Calculated properties

compound  system  method  remark  shortest bond length O-Ga [Å]  longest bond length O-Ga [Å]  bond length O-Si (to the adsorbate) [Å]
bare β-Ga2O3(010)  surface O atom (bonded to 2 Ga, and to Si of the adsorbate; 0.1 Å above the adsorbate-free surface's top heavy atom) beside reacted SiCl4 (split into Cl2Si (on O) and 2 × Cl (on Ga)), coverage 0.73 per nm²  r2SCAN+rVV10  the surface is metastable, as it has a lower form; other products may be lower  1.91  2.09  1.67